Calculated properties

LDA run on wurtzite-structure ZnO with 75% of its cation sites occupied by Mg, unstressed, one Mg36Zn12O48 SQS, uniform polarity inversion across the flat-layer hexagonal state (remark: the same calculation in r2SCAN+rVV10 missed its lab check; real films switch at far lower fields) finished: E_c (intrinsic, max. path slope, forward) = 13.3 MV/cm, intrinsic E_c from the steepest slope of the path (backward) = 13.4 MV/cm
r2SCAN run on polar orthorhombic (Pca2_1) Hf0.5Zr0.5O2, Gd on 3.12% of cation sites, Sc on 3.12% of cation sites, compensating O vacancies on 1.56% of O sites, zero stress, single Hf15Zr15GdScO63 SQS, homogeneous polarization switching via the tetragonal phase (remark: the same calculation in r2SCAN+rVV10 missed its lab check; real films switch at far lower fields) finished: E_c (intrinsic, max. path slope, forward) = 11.2 MV/cm, intrinsic E_c from the steepest slope of the path (backward) = 8.7 MV/cm
PBEsol run on Hf0.5Zr0.5O2 in the polar orthorhombic Pca2_1 phase, uniform switching with polar-spacer interchange, (111) film, ε_biax = +1%, one quasirandom Hf16Zr16O64 cell (remark: the same calculation in r2SCAN+rVV10 missed its lab check; another path to the same state is lower; real films switch at far lower fields) finished: E_c (intrinsic, max. path slope, forward) = 15.6 MV/cm, intrinsic E_c from the steepest slope of the path (backward) = 15.0 MV/cm
r2SCAN run on Pca2₁ Hf0.5Zr0.5O2 with 6.25% Y on cation sites, compensated by vacancies on 1.56% of O sites, (001) layer under equibiaxial strain of -1%, one Hf15Zr15Y2O63 special quasi-random cell, domain-wall-free polarization reversal through the tetragonal phase (remark: the same calculation in r2SCAN+rVV10 missed its lab check; real films switch at far lower fields) finished: E_c (intrinsic, max. path slope, forward) = 10.6 MV/cm, intrinsic E_c from the steepest slope of the path (backward) = 7.6 MV/cm
PBEsol run on polar o-ZrO2 with 6.25% of the cations replaced by Ce, unstressed, one Zr30Ce2O64 SQS, uniform polarization inversion, SA-type oxygen displacement across the cation planes, Pbcm structure on the path (remark: the same calculation in r2SCAN+rVV10 missed its lab check; real films switch at far lower fields) finished: E_c (intrinsic, max. path slope, forward) = 13.9 MV/cm, intrinsic E_c from the steepest slope of the path (backward) = 13.9 MV/cm
r2SCAN+rVV10 run on Pca2₁ ZrO2 with 3.12% Ca on cation sites, compensated by vacancies on 1.56% of O sites, (111) layer under equibiaxial strain of 0%, one Zr31CaO63 special quasi-random cell, domain-wall-free polarization reversal through the tetragonal phase (remark: this method missed its lab check; real films switch at far lower fields) finished: E_c (intrinsic, max. path slope, forward) = 8.0 MV/cm, intrinsic E_c from the steepest slope of the path (backward) = 6.0 MV/cm
PBEsol run on wurtzite AlN with Sc on 16.7% of the cation sites, (0001) film at -1% biaxial strain, one quasi-random Al40Sc8N48 cell, uniform polarization reversal through the layered hexagonal structure (remark: the same calculation in r2SCAN+rVV10 missed its lab check; real films switch at far lower fields) finished: E_c (intrinsic, max. path slope, forward) = 31.9 MV/cm, intrinsic E_c from the steepest slope of the path (backward) = 32.1 MV/cm
r2SCAN run on wurtzite-structure Al0.83Sc0.17N with 8.33% of its cation sites occupied by In, unstressed, one Al36Sc8In4N48 SQS, uniform polarity inversion across the flat-layer hexagonal state (remark: the same calculation in r2SCAN+rVV10 missed its lab check; real films switch at far lower fields) finished: E_c (intrinsic, max. path slope, forward) = 25.0 MV/cm, intrinsic E_c from the steepest slope of the path (backward) = 24.4 MV/cm
PBEsol run on polar orthorhombic (Pca21) HfO2, (101) film at -2% biaxial strain, uniform polarization reversal with oxygen crossing the cation planes, through Pbcm (remark: the same calculation in r2SCAN+rVV10 missed its lab check; real films switch at far lower fields) finished: E_c (intrinsic, max. path slope, forward) = 16.2 MV/cm, intrinsic E_c from the steepest slope of the path (backward) = 16.2 MV/cm
PBEsol run on Pca2₁ ZrO2 with 6.25% Sc on cation sites, compensated by vacancies on 1.56% of O sites, uniform switching with polar-spacer interchange, (111) film, ε_biax = -2%, one quasirandom Zr30Sc2O63 cell (remark: the same calculation in r2SCAN+rVV10 missed its lab check; real films switch at far lower fields) finished: E_c (intrinsic, max. path slope, forward) = 9.1 MV/cm, intrinsic E_c from the steepest slope of the path (backward) = 6.6 MV/cm
r2SCAN run on polar o-ZrO2 with 6.25% of the cations replaced by Ge, biaxially strained (0%) (001) film, single Zr30Ge2O64 SQS, coherent polarization reversal, O-crossing path through Pbcm (cation planes traversed) (remark: the same calculation in r2SCAN+rVV10 missed its lab check; real films switch at far lower fields) finished: E_c (intrinsic, max. path slope, forward) = 18.5 MV/cm, intrinsic E_c from the steepest slope of the path (backward) = 18.5 MV/cm
PBEsol run on Pca2₁ Hf0.5Zr0.5O2 with 3.12% Ca on cation sites, compensated by vacancies on 1.56% of O sites, uniform switching with polar-spacer interchange, (001) film, ε_biax = 0%, one quasirandom Zr16Hf15CaO63 cell (remark: the same calculation in r2SCAN+rVV10 missed its lab check; real films switch at far lower fields) finished: E_c (intrinsic, max. path slope, forward) = 10.4 MV/cm, intrinsic E_c from the steepest slope of the path (backward) = 9.7 MV/cm